Compound, Space group, Case, Functional, Remark, Substitutional energy [eV]
trigonal CuCo7Ta3Ti, P3m1, "iron at the cobalt position (Fe_Co) (next to 6 Co), 1 out of 21", r²SCAN+rVV10, doubtful: it includes the strain energy of another functional's geometry, 0.22
triclinic Al9InSb10, P1, "titanium at the aluminum position (Ti_Al) (site 9 of 9), 1 out of 18", HSE06 hybrid DFT, -, 0.79
trigonal SnPb5Te6, P-3m1, "bismuth at the lead position (Bi_Pb) (site 1 of 3), 1 out of 15", HSE06 hybrid DFT, doubtful: it includes the strain energy of another functional's geometry, 1.21
Ag2Al2S3Te, C2, "Cl substituting for S (site 1 of 2), 1 in 12", HSE06 hybrid DFT, -, 1.85